lithium beryllium arsenide LiBeAs (P4/nmm) by HSE06, of the electrons alone, at long wavelengths -> birefringence 0.313, refractive index 2.857
rubidium cadmium scandium selenide RbCdScSe₃ (Cmcm) by r2SCAN, of the electrons alone, at long wavelengths -> birefringence 0.493, refractive index 2.402
BaSnP2Se6 (P21) by r2SCAN, of the electrons alone, at long wavelengths -> birefringence 0.066, refractive index 2.669
mercury tin bromide Hg₂SnBr₆ (P-1) by r2SCAN, of the electrons alone, at long wavelengths -> birefringence 0.463, refractive index 2.337
mercury(II) molybdate (HgMoO₄) (C2/c) by r2SCAN, of the electrons alone -> birefringence 0.336, refractive index 2.242
silver gallium tin selenide AgGaSnSe₄ (I-4) by r2SCAN, of the electrons alone, at long wavelengths -> birefringence 0.017, refractive index 2.769
KTaSiS5 (P1) by r2SCAN, of the electrons alone, at long wavelengths -> birefringence 0.640, refractive index 2.444
rubidium lithium chloride Rb₂LiCl₃ (P4/nmm) by r2SCAN, of the electrons alone, at long wavelengths -> birefringence 0.006, refractive index 1.577
vacancy-ordered double perovskite cesium hafnium iodide by r2SCAN, of the electrons alone, at long wavelengths -> birefringence 0.000, refractive index 2.009
strontium thorium nitride SrThN₂ (R-3m) by r2SCAN, of the electrons alone, at long wavelengths -> birefringence 0.239, refractive index 2.631
Li2IBr (R-3m) by r2SCAN, of the electrons alone -> birefringence 0.018, refractive index 1.889
Hg₂Si₂O₅ (C2) by HSE06, of the electrons alone, at long wavelengths -> birefringence 0.361, refractive index 1.694
NbOI₂Cl (C2) by r2SCAN, of the electrons alone, at long wavelengths -> birefringence 0.175, refractive index 2.394
potassium tin arsenide KSnAs (R3m) by HSE06+D3, of the electrons alone, at long wavelengths -> birefringence 0.746, refractive index 2.910
γ-copper(I) bromide (F-43m) by r2SCAN, of the electrons alone -> birefringence 0.000, refractive index 2.264; vs experiment: refractive index 2.12 (printed as n_e)
LuTeI (P3m1) by r2SCAN, of the electrons alone, at long wavelengths -> birefringence 0.364, refractive index 2.421